DFT results

r2SCAN+rVV10 gives the reaction O-H* + RuCpEt(CO)2 → O-RuEt(CO)2* + CpH (RuCpEt(CO)2 = dicarbonyl(cyclopentadienyl)(ethyl)ruthenium) on a-SiO2 with a surface OH coverage of 4.1 per nm² (1.45 nm² cell) (remark: this method missed its lab check on barriers; one patch of a glass that a learned potential made; the reference surface relaxed to a lower form; the slab has a lower form) an apparent activation energy relative to the separated reactants of 0.49 eV.